formula  symmetry  case  theory  remark  result
monoclinic HfO2  P21/c  interstitial Ti, net spin 0 μB at charge +2 and 1 μB at charge +1  HSE06  the spin is unsure; a lower electronic state was found; such energies were too low in their lab check  vertical photoluminescence energy for electron capture at charge +2 0.72 eV; vertical excitation energy from the defect level to the CBM, initial charge state +1 2.44 eV
diamond cubic Si  Fd-3m  Ge on Si's site next to a vacancy of Si, net spin 0 μB at charge +2 and 1 μB at charge +1  DD-r2SCAN  such values missed their lab check  vertical photoluminescence energy for electron capture at charge +2 1.02 eV; optical ionization energy (vertical) for hole detrapping from charge +2 0.13 eV
4H-SiC  P63mc  Mn on Si's site, on the hexagonal site of Si, net spin 4 μB at charge -1 and 5 μB at charge -2  HISS  such values missed their lab check  vertical photoluminescence energy for electron capture at charge -1 1.09 eV; vertical excitation energy from the defect level to the CBM, initial charge state -2 1.82 eV; vertical PL energy, valence band hole captured by the defect at q = -2 1.86 eV; optical ionization energy (vertical) for hole detrapping from charge -1 2.59 eV
β-Ga2O3  -  O-site vacancy (VO), 4-fold Ga-coordinated O site, mean distance 2.01 Å, total magnetic moment 0 μB for q = +2 and 1 μB for q = +1, metastable configuration for q = +1  HSE06  one charge is never the lowest (negative U); the host also self-traps holes; such energies were too low in their lab check  vertical PL energy, valence band hole captured by the defect at q = +1 2.85 eV
monoclinic ZrO2  P2_1/c, No. 14  Re dopant on a Zr site (ReZr), total magnetic moment 2 μB for q = -1 and 1 μB for q = -2, metastable configuration at q = -2  HSE06  one charge is never the lowest (negative U); the host also self-traps holes; such energies were too low in their lab check  vertical PL energy, valence band hole captured by the defect at q = -2 3.59 eV
sapphire (Al2O3)  -  Fe dopant on an Al site (FeAl), total magnetic moment 4 μB for q = +1 and 5 μB for q = 0, metastable configuration at q = +1  HSE06  such energies were too low in their lab check  vertical photoluminescence energy for electron capture at charge +1 5.75 eV; optical ionization energy (vertical) for hole detrapping from charge +1 2.36 eV
wurtzite GaN  P6_3mc, No. 186  Mo dopant on a Ga site (MoGa), spin magnetic moments of 0 and 1 μB in charge states +3 and +2, respectively  r2SCAN  such energies were too low in their lab check  vertical photoluminescence energy for electron capture at charge +3 1.34 eV; optical ionization energy (vertical) for hole detrapping from charge +3 1.03 eV
β-Si3N4  P63/m  vacancy of N next to a vacancy of Si, on the N site with 3 Si neighbours at a mean 1.74 Å, net spin 0 μB at charge -1 and 1 μB at charge -2, in a metastable form at charge -2  DD-r2SCAN  a lower electronic state was found; one charge is never the lowest (negative U); such values missed their lab check  vertical photoluminescence energy for electron capture at charge -1 0.67 eV; vertical excitation energy from the defect level to the CBM, initial charge state -2 6.59 eV; vertical PL energy, valence band hole captured by the defect at q = -2 0.36 eV; optical ionization energy (vertical) for hole detrapping from charge -1 6.28 eV
zinc-blende SiGe  -  Co dopant on a Si site (CoSi), ordered alloy, total magnetic moment 1 μB for q = 0 and 2 μB for q = -1  HSE06  may be a broken-symmetry spin state; such energies were too low in their lab check  vertical photoluminescence energy for electron capture at charge 0 0.69 eV; vertical excitation energy from the defect level to the CBM, initial charge state -1 0.84 eV; vertical PL energy, valence band hole captured by the defect at q = -1 0.26 eV; optical ionization energy (vertical) for hole detrapping from charge 0 0.40 eV
α-quartz SiO2  -  As dopant on an O site (AsO), total magnetic moment 1 μB for q = +2 and 0 μB for q = +1, metastable configuration at q = +2  HSE06  the spin is unsure; a lower state was found; such energies were too low in their lab check  vertical photoluminescence energy for electron capture at charge +2 5.16 eV; optical ionization energy (vertical) for hole detrapping from charge +2 2.67 eV